Simulation summary

crystal; method; remark; result
cubic Laves phase YNi2(100) deposited on tetragonal TlInSe2(110); r²SCAN+rVV10 with HSE06 band edges; this method failed a lab check: a barrier's change between two metals on one substrate; n-type SBH -0.07 eV
single-layer WS2 contacted by IrTe2; r²SCAN+rVV10 with HSE06 band edges; this method failed a lab check: a barrier's change between two contacts, against spectra; "n-type SBH 0.998 eV; p-type SBH 1.069 eV"